Simulation summary

Compound  Space group  System  Functional  Remark  Result
Sr8Ca  No. 139  (001) face, slab thickness = 5.9 Å  HISS  -  calculated bandgap energy 0.00 eV
HfPd9Sn2  P4/mmm  Sb substituting for Sn, 1 in 4  PBEsol  -  energy of substitution 0.57 eV
TlCl2Br  Cm  -  rVV10  doubtful  hole effective mass mh* harmonically averaged over directions 2.579 m₀
Bi2InO4F  C2/m  -  PBEsol  -  effective mass of electrons 0.47 m₀
SrCa2Au3  P4/mmm  (110) surface, 5.1 Å film  PBEsol  -  surface energy per unit area 0.63 J/m2
Hf2TaNbC4  No. 166  neutral Ta-on-Nb antisite (Ta_Nb), 32-atom supercell, referenced to the pure elements  HSE06  doubtful: it includes the strain energy of another functional's geometry  formation energy -0.22 eV
NiV2F12  No. 2  ultrathin sheet, 1-layer slab  rVV10  doubtful  hole effective mass mh* harmonically averaged over directions 8.022 m₀
GaAl2BP4  No. 156  (11-20) face, slab thickness = 5.5 Å  HSE06  -  surface energy per unit area 0.74 J/m2